First-principles data

compound	symmetry	functional	result
Ti₃Mo₂	I4/mmm	r²SCAN	shortest Ti–Mo bond length 2.65 angstrom
Y4Ga3Al	Pmm2	r²SCAN	shortest Ga–Al bond length 2.59 angstrom; d_NN(Ga–Ga) 2.60 angstrom; shortest Y–Ga bond length 3.06 angstrom; shortest Y–Al bond length 3.09 angstrom